First-principles data

[HSE06 ΔSCF on r²SCAN+rVV10 geometries] (101) surface of α-cristobalite SiO2 with a single-silanol density of 4.9 nm⁻², C atom (in C9H27N3Sn; bonded to H, 2 C and Sn) of reacted Sn(iPr)(NMe2)3 (turned into C9H27N3Sn (with H2 from the slab, on O)), surface coverage 0.61 nm⁻² (remark: not checked against measurements; other products may be lower): core-level C 1s binding-energy shift (relative to C bonded to H, 2 C and Sn in gaseous Sn(iPr)(NMe2)3) = 0.50 eV